At the r²SCAN level, GaN (P63mc) with Sn on 2.08% of the Ga sites (9.2×10²⁰ cm⁻³) (periodic array of neutral dopants, at the undoped r2SCAN lattice, no spin-orbit coupling) (remark: not checked against measurements) shows a Fermi level position with respect to the conduction band edge (E_F − E_c) of 1.106 eV.